Computed values

HISS run on trigonal ordered MgSe₀.₅Te₀.₅ (112̄0) surface in P3m1, #156, film thickness 6.6 Å (remark: doubtful: it includes the strain energy of another functional's geometry) finished: E_surf = 0.40 J m-2
MACE-MPA-0 (machine-learned potential) run on hexagonal CrRh₂ intermetallic in P6₃/mmc, #194, (101̄0) facet, film thickness 4.6 Å finished: E_surf = 2.20 J m-2
HISS run on MoInO4 in Cmmm, (010) surface, 13.6 Å film (remark: doubtful: it includes the strain energy of another functional's geometry) finished: E_surf = 1.09 J m-2
DFT-PBEsol run on hexagonal Sc₃IrGa₂Al₃ intermetallic in P6̄2m, #189, (101̄0) facet, film thickness 5.7 Å finished: E_surf = 1.78 J m-2